gas-phase ligand exchange between Ta(CH3)3Br2 and Al(CH3)3 to form Ta(CH3)4Br and Al(CH3)2Br
functional: ωB97X-D3(BJ)
molar reaction entropy ΔrS at T = 298 K and p = 1 bar: 19.8 J/(mol K)
ΔZPVE from reactants to products: -0.7 kJ mol⁻¹

reaction of SiCl2(OH)2 with H2O to form SiCl(OH)3 and HCl in the gas phase
functional: ωB97X-D3(BJ)
molar reaction entropy ΔrS at T = 298 K and p = 1 bar: -8.6 J/(mol K)
ΔZPVE from reactants to products: -4.9 kJ mol⁻¹